{"compound": "interstitial oxygen in amorphous indium gallium zinc oxide (In:Ga:Zn = 3:2:1)", "system": "site relaxing to a peroxide at q = 0, d(O–In) = 2.13, 2.27 Å on the first O and 2.23, 2.25, 2.34 Å on the second", "method": "HSE06 (relaxed in HSE06)", "remark": "a learned potential made the glass; not checked against measurements, and a related check on crystals missed; the RPA puts such levels lower in energy; one site in one model", "(0/2−) level's depth below the conduction band minimum [eV]": 1.03}
{"compound": "F on O's site in amorphous In-Ga-Zn oxide (In:Ga:Zn = 2:3:1)", "system": "at an O site originally bonded to In at 2.05 Å, In at 2.08 Å, In at 2.11 Å", "method": "r2SCAN", "remark": "a learned potential made the glass; not checked against measurements; one site in one model; the ion has left its site, so it's more like an interstitial near a neutral vacancy", "(+/−) level's depth below the conduction band minimum [eV]": -1.10}
{"compound": "interstitial oxygen in amorphous indium gallium zinc oxide (In:Ga:Zn = 1:2:1)", "system": "site relaxing to a peroxide at q = 0, with O–Ga = 1.97 Å and O–Zn = 2.06 Å on one O, O–In = 2.15 and 2.16 Å on the other", "method": "HISS", "remark": "a learned potential made the glass; not checked against measurements, and a related check on crystals missed; a single hole may be bound too weakly; one site in one model", "(0/−) level's depth below the conduction band minimum [eV]": 0.42, "(−/2−) level's depth below the conduction band minimum [eV]": 1.97, "acceptor ionization energy (0/−) [eV]": 3.29, "(−/2−) level relative to the valence band maximum [eV]": 1.75}
{"compound": "molecular O2 at an interstitial site in a-In-Zn-O (In:Zn atomic ratio 1:1)", "system": "at a void-edge site hosting molecular O2 (S = 1) at q = 0, neither O coordinated to a metal", "method": "HISS", "remark": "a learned potential made the glass; not checked against measurements, and a related check on crystals missed; one site in one model", "(0/2−) level's depth below the conduction band minimum [eV]": 1.55, "(0/−) level's depth below the conduction band minimum [eV]": 2.79, "(−/2−) level's depth below the conduction band minimum [eV]": 0.32}
{"compound": "amorphous gallium zinc oxide (Ga:Zn = 2:1 in atomic ratio) with interstitial hydrogen", "system": "averaged across sites", "method": "HSE06 (relaxed in HSE06)", "remark": "a learned potential made the glass; not checked against measurements; the RPA puts such levels lower in energy", "(+/−) level's depth below the conduction band minimum [eV]": -0.15, "(+1/-1) charge transition level below the conduction band minimum, after any downhill hop in each charge state [eV]": -0.17, "(+1/-1) CTL below the CBM (hydridic H only at charge -1) [eV]": -0.26}
{"compound": "interstitial O in amorphous InGaZnO4 of low density (4.75 g/cm³)", "system": "at a site where it rests at charge 0 as a peroxide ion, with O bonded to Zn at 1.95 Å, In at 2.15 Å, and O bonded to Zn at 2.12 Å, In at 2.29 Å, In at 2.31 Å", "method": "HSE06 (relaxed in HSE06)", "remark": "a learned potential made the glass; not checked against measurements, and a related check on crystals missed; one site in one model", "(−/2−) level's depth below the conduction band minimum [eV]": 1.25, "(−/2−) level relative to the valence band maximum [eV]": 1.51}
{"compound": "an adatom of Cr on free-standing monolayer h-BN", "method": "r2SCAN+rVV10 + SOC", "remark": "the conduction band edge is a weakly bound state; such values missed their lab check", "donor ionization energy (+/0) [eV]": 4.11}
{"compound": "amorphous indium zinc oxide (In:Zn = 1:3 in atomic ratio) with interstitial hydrogen", "system": "mean over samples", "method": "HISS", "remark": "a learned potential made the glass; not checked against measurements; some of its traps are shallow in r2SCAN, and may ionise in a larger cell", "+1/-1 transition level depth below the conduction band edge, from the global-minimum site of each charge state [eV]": -0.64}
{"compound": "one N atom replacing one O atom in amorphous In-Ga-Zn oxide (In:Ga:Zn atomic ratio 1:4:1)", "system": "at the oxygen site bound to gallium at 1.82 and 1.83 Å and to zinc at 2.02 Å before defect formation", "method": "r2SCAN", "remark": "a learned potential made the glass; not checked against measurements, and a related check on crystals missed; a single hole may be bound too weakly; one site in one model; in a larger cell the conduction band may take its electrons", "(0/−) level's depth below the conduction band minimum [eV]": 0.22, "acceptor ionization energy (0/−) [eV]": 1.57}
{"compound": "one F atom replacing one O atom in amorphous In-Ga-Zn oxide (In:Ga:Zn atomic ratio 1:1:4)", "system": "on a fourfold-coordinated O site with Zn (1.91, 1.95, 1.96 Å) and In (2.18 Å) neighbors in the pristine host", "method": "HISS", "remark": "a learned potential made the glass; not checked against measurements; one site in one model; includes a lasting rearrangement of the glass", "(+/−) level's depth below the conduction band minimum [eV]": -0.72}
{"compound": "one F atom replacing one O atom in amorphous In-Ga-Zn oxide (In:Ga:Zn atomic ratio 2:2:1)", "system": "at the oxygen site bound to gallium at 1.83 and 1.99 Å and to indium at 2.14 Å before defect formation", "method": "DD-PBE0", "remark": "a learned potential made the glass; not checked against measurements; one site in one model", "(+/−) level's depth below the conduction band minimum [eV]": -0.45}
{"compound": "one F atom replacing one O atom in amorphous In-Ga-Zn oxide (In:Ga:Zn atomic ratio 2:1:1)", "system": "O site with Ga–O = 1.87 Å and In–O = 2.10, 2.25 Å before defect formation", "method": "DD-PBE0", "remark": "a learned potential made the glass; not checked against measurements; one site in one model", "(+/−) level's depth below the conduction band minimum [eV]": -0.63}
{"compound": "one N atom replacing one O atom in amorphous In-Ga-Zn oxide (In:Ga:Zn atomic ratio 1:1:2)", "system": "oxygen site, original nearest neighbors: Zn 1.97 Å, In 2.12 Å, In 2.17 Å, In 2.30 Å", "method": "DD-PBE0", "remark": "a learned potential made the glass; not checked against measurements, and a related check on crystals missed; a single hole may be bound too weakly; one site in one model", "donor ionization energy (+/0) [eV]": 1.27, "(0/−) level's depth below the conduction band minimum [eV]": 1.55, "(+/0) level relative to the valence band maximum [eV]": 2.18, "acceptor ionization energy (0/−) [eV]": 1.90}
{"compound": "N on O's site in amorphous Ga-Zn oxide (Ga:Zn = 5:1)", "system": "at an O site originally bonded to Ga at 1.87 Å, Ga at 1.93 Å, Ga at 1.95 Å", "method": "r2SCAN", "remark": "a learned potential made the glass; not checked against measurements, and a related check on crystals missed; a single hole may be bound too weakly; one site in one model", "donor ionization energy (+/0) [eV]": 1.26, "(0/−) level's depth below the conduction band minimum [eV]": 1.05, "(+/0) level relative to the valence band maximum [eV]": 0.85, "acceptor ionization energy (0/−) [eV]": 1.06}
{"compound": "amorphous indium gallium oxide (In:Ga = 2:1 in atomic ratio) with interstitial oxygen", "system": "at a site where it rests at charge 0 as a peroxide ion, with O bonded to Ga at 2.02 Å, Ga at 2.02 Å, In at 2.30 Å, and O bonded to In at 2.20 Å, In at 2.21 Å", "method": "DD-PBE0", "remark": "a learned potential made the glass; not checked against measurements, and a related check on crystals missed; one site in one model", "(0/2−) level's depth below the conduction band minimum [eV]": 1.06, "(0/2−) level relative to the valence band maximum [eV]": 2.11}
{"compound": "one N atom replacing one O atom in amorphous In-Ga-Zn oxide (In:Ga:Zn atomic ratio 5:1:3)", "system": "O site, original bond lengths Ga–O 1.92 Å, Zn–O 2.14 Å, In–O 2.26 and 2.28 Å", "method": "HISS", "remark": "a learned potential made the glass; not checked against measurements, and a related check on crystals missed; a single hole may be bound too weakly; one site in one model", "donor ionization energy (+/0) [eV]": 0.20, "(0/−) level's depth below the conduction band minimum [eV]": 1.54, "(+/0) level relative to the valence band maximum [eV]": 2.85, "acceptor ionization energy (0/−) [eV]": 1.51}